Calculated properties

Compound & Space group & Case & experiment & Theory & Remark & Result \\
\hline
zinc-blende InSb & F-43m & Sn on Sb's site & - & r2SCAN+rVV10 with HSE06 band edges & an unsure finite-size correction; spin-orbit coupling matters here, and is left out; may be too deep; only probably shallow; this method missed its lab check & transition level above valence band (0/-1) 0.07 eV; transition level below conduction band (0/-1) 0.29 eV \\
oxygen interstitial (O_i) in amorphous In-Zn oxide with In:Zn = 5:1 & - & site that forms a peroxide in charge state 0, with O–In bond lengths of 2.13 and 2.21 Å for one O and 2.14, 2.33 and 2.63 Å for the other & - & HSE06 & a learned potential made the glass; not checked against measurements, and a related check on crystals missed; one site in one model & transition level above valence band (0/-2) 1.38 eV \\
diamond cubic Si & - & complex of F in an interstitial position and substitutional Sb (F$_{\mathrm{i}}$–Sb$_{\mathrm{Si}}$), minimum-energy configuration at every charge state & - & r²SCAN & the pair may not be bound; one charge would lose its carrier to a band & transition level above valence band (+2/0) -0.04 eV; pressure coefficient of the transition level's height above the valence band (+2/0) -20 meV/GPa; pressure coefficient of the transition level's depth below the conduction band (+2/0) 2 meV/GPa \\
rutile MgF2 & P42/mnm & O on F's site & - & r2SCAN with HSE06 band edges & the host's gap may be too narrow; this method missed its lab check & transition level above valence band (0/-1) 5.17 eV; transition level below conduction band (0/-1) 4.30 eV \\
one excess Y atom in hydrogenated a-SiN at 20 at.% H & - & averaged over cells with only the lowest-energy site of each counted & - & PBEsol on r2SCAN geometries & not checked against measurements; the glass is a bond-switching model; the guest binds to a flaw of the glass in some cells & transition level above valence band (+1/0) 3.06 eV \\
GeAsSe & Pnna, No. 52 & P in an interstitial position (P$_{\mathrm{i}}$) & - & r2SCAN+rVV10 with HSE06 band edges & a lower state may be missing; the guest may have taken a host atom's site; a charge may not be stable & transition level above valence band (+3/+2) 0.13 eV; transition level below conduction band (+3/+2) 2.14 eV; transition level above valence band (+2/+1) 0.62 eV; transition level below conduction band (+2/+1) 1.65 eV \\
tetragonal BaTiO$_3$ & - & La at the Ti position (La$_{\mathrm{Ti}}$) & - & DD-RSH-CAM & the perfect host is probably unstable at 0 K; less sure for a partly filled d or f shell; this method missed its lab check & transition level above valence band (0/-1) 1.03 eV; transition level below conduction band (0/-1) 3.33 eV \\
Se on Mo's site in free-standing monolayer 2H-MoSe2 & - & - & - & dielectric-dependent range-separated hybrid r2SCAN & such values missed their lab check & transition level above valence band (+1/0) 0.48 eV; transition level below conduction band (+1/0) 1.96 eV; transition level relative to the vacuum level (+1/0) -5.51 eV; transition level above valence band (0/-1) 1.50 eV; transition level below conduction band (0/-1) 0.93 eV; transition level relative to the vacuum level (0/-1) -4.48 eV \\
B-Nb$_2$O$_5$ & - & H in an interstitial position (H$_{\mathrm{i}}$) & - & r2SCAN with HSE06 band edges + a polaron self-interaction correction & a lower state may be missing; the host's gap is unsure; not checked against measurements & transition level above valence band (+1/0) 3.54 eV; transition level below conduction band (+1/0) 0.52 eV \\
O on As's site in free-standing monolayer arsenene (buckled honeycomb) & - & - & - & HSE06 & such values missed their lab check & transition level above valence band (0/-1) 1.77 eV; transition level below conduction band (0/-1) 0.50 eV; transition level relative to the vacuum level (0/-1) -4.09 eV \\
cubic CaF$_2$ & - & W at the Ca position (W$_{\mathrm{Ca}}$) & - & HSE06 & spin-orbit coupling matters here, and is left out; less sure for a partly filled d or f shell; the host's gap may be too narrow & transition level above valence band (+3/+2) 3.26 eV; transition level below conduction band (+3/+2) 6.18 eV; transition level above valence band (+2/+1) 5.77 eV; transition level below conduction band (+2/+1) 3.68 eV; transition level above valence band (+1/0) 7.87 eV; transition level below conduction band (+1/0) 1.58 eV \\
B$_4$C & Cm, No. 8 & Ni in an interstitial position (Ni$_{\mathrm{i}}$) & - & DD-RSH-CAM & a lower state may be missing; less sure for a partly filled d or f shell; this method missed its lab check & transition level above valence band (+2/+1) 0.77 eV; transition level below conduction band (+2/+1) 3.25 eV; transition level above valence band (+1/0) 2.10 eV; transition level below conduction band (+1/0) 1.92 eV; transition level above valence band (0/-3) 3.70 eV; transition level below conduction band (0/-3) 0.32 eV \\
W-site N in free-standing WSi$_2$N$_4$ single layer & - & - & - & rev-vdW-DF2 & such values missed their lab check & transition level above valence band (+1/0) 0.00 eV; transition level below conduction band (+1/0) 2.08 eV; transition level relative to the vacuum level (+1/0) -5.35 eV; transition level above valence band (0/-1) 0.96 eV; transition level below conduction band (0/-1) 1.12 eV; transition level relative to the vacuum level (0/-1) -4.39 eV \\
4H-SiC & P6$_3$mc, No. 186 & Be at the C position (Be$_{\mathrm{C}}$), minimum-energy configuration at every charge state & SiC (phase not stated): defect level above the valence band 0.42 eV (for Be, Hall mobility, acceptor, one of two levels of double acceptor, simplified analysis, Hall measurements) & r²SCAN & the same atoms are lower as another defect; not checked against measurements & transition level above valence band (-1/-2) 1.97 eV; pressure coefficient of the transition level's height above the valence band (-1/-2) 6 meV/GPa; pressure coefficient of the transition level's depth below the conduction band (-1/-2) -4 meV/GPa \\
rocksalt MgO & - & Hf at the Mg position (Hf$_{\mathrm{Mg}}$), minimum-energy configuration at every charge state & - & DD-r2SCAN & not checked against measurements & transition level above valence band (+1/0) 7.55 eV; pressure coefficient of the transition level's height above the valence band (+1/0) 6 meV/GPa; pressure coefficient of the transition level's depth below the conduction band (+1/0) 59 meV/GPa \\
Ge_Se in free-standing puckered monolayer GeSe & - & - & - & dielectric-dependent range-separated hybrid r2SCAN & depends on the cell's size; an unsure charge correction; such values missed their lab check & transition level above valence band (+2/+1) -0.31 eV; transition level below conduction band (+2/+1) 2.96 eV; transition level relative to the vacuum level (+2/+1) -5.82 eV \\